| compound | system | method | F-C separation at the saddle point (bond broken in the reaction) [Å] | lower bound for the TS imaginary mode (magnitude) [cm^-1] |
|---|---|---|---|---|
| bare (001) surface of monoclinic WO₃ | etch step CF4(g) → CF3 (on 1 O) + F (on 1 W) (CF4 breaking its C-F bond), 1.08 nm² supercell | r²SCAN+rVV10 | 2.39 | 176 |